reaction Ir(EtCp)* → Ir* + (EtCp)* on Ir(211)
functional: RPBE//rev-vdW-DF2
remark: this method puts whole depositions too far uphill
ΔE$_{r}$ (each adsorbed species calculated separately): 0.04 eV

amorphous Al$_{2}$O$_{3}$ film surface with an areal OH density of 7.2/nm², reaction [C2H3O2]* + MoCp2H2 → H* + [C2H3O2]MoH(C5H5)2* (MoCp2H2 = bis(cyclopentadienyl)dihydridomolybdenum) at a full inhibitor layer of acetic acid (bound by AcOH + OH* → C2H3O2* + H2O; 5.4 per nm²), 1.11 nm² cell
functional: r²SCAN+rVV10
remark: not checked against measurements; one patch of a glass that a learned potential made; other bonds change too; the reference layer relaxed to a lower form; the slab has a lower form
energy change of reaction from isolated reactants to adsorbed products: 1.33 eV

the reaction SiCl3F* → SiCl2F* + Cl* on Si-terminated tetragonal WSi2(112)
functional: rev-vdW-DF2
remark: not checked against measurements
ΔE$_{r}$ (each adsorbed species calculated separately): -1.40 eV

CH$_{2}$CHOH(ads) → CH$_{2}$COH(ads) + H(ads) on the Rh(111) surface
functional: r²SCAN+rVV10//rev-vdW-DF2
remark: not checked against measurements; the slab's lower magnetic state isn't used
ΔE$_{r}$ (each adsorbed species calculated separately): -0.26 eV

reaction Co(iPr-amd)* → Co(CH3CH(CH3)NC(CH3)NC(CH3)CH3)* + H* on Co/Si-terminated CoSi(100), iPr-amd: N,N'-diisopropylacetamidinate
functional: RPBE//rev-vdW-DF2
remark: this method puts whole depositions too far uphill
ΔE$_{r}$ (each adsorbed species calculated separately): 0.17 eV

reaction H$_{2}$O* + F* → HF* + OH* on the Mo(111) surface
functional: optB88-vdW//rev-vdW-DF2
remark: not checked against measurements
ΔE$_{r}$ (each adsorbed species calculated separately): 0.48 eV

elementary step Al(CH$_{3}$)F* → AlF* + CH$_{3}$* on IrAl(110) with mixed Al/Ir termination
functional: r²SCAN+rVV10//rev-vdW-DF2
remark: this method puts whole depositions too far uphill
ΔE$_{r}$ (each adsorbed species calculated separately): 0.03 eV

amorphous Si$_{3}$N$_{4}$ surface with 4.3 NH$_{2}$ nm⁻² and 4.3 NH nm⁻², reaction [C2H3O2]* + HfCp2Cl2 → Cl* + [C2H3O2]Hf(C5H5)2Cl (HfCp2Cl2 = dichlorobis(cyclopentadienyl)hafnium) at a full inhibitor layer of acetic acid (bound by AcOH + NH2* → C2H3O2* + NH3; 4.3 per nm²), 1.16 nm² cell
functional: ωB97M-V//r²SCAN+rVV10
remark: not checked against measurements; its edge-sharing tetrahedra may be unusually reactive; one patch of a glass that a learned potential made; the slab has a lower form
reaction energy from the separated reactants to the separated products: 1.54 eV